Computed values

Crystal	System	Functional	Remark	Segregation energy from the film's middle (negative if favorable) [eV per Mg]
free-standing (101)-oriented anatase TiO2 film (I41/amd, 6 cation layers thick)	2 × 1 lateral supercell, no passivation, Mg_Ti ×1 and V_O ×1 per 39 Å² cell, dopants in the outermost cation plane	one-shot HSE06 on r2SCAN+rVV10 orbitals and geometries	the same calculation in r2SCAN+rVV10 missed its lab check	-0.595
free-standing ZrO2 slab (parent phase: polar orthorhombic Pca21, orientation: (100), cation layers: 6)	clean 1×2 slab, polar direction c, 1 V_O and 1 substitutional Mg on Zr sites per 51 Å² cell, dopants in cation layer 2 (surface = 1)	r2SCAN on r2SCAN+rVV10 geometries	the same calculation in r2SCAN+rVV10 missed its lab check; the doped film is only metastable with the dopants in the middle; includes a rearrangement of a face with the dopants in the middle	-0.624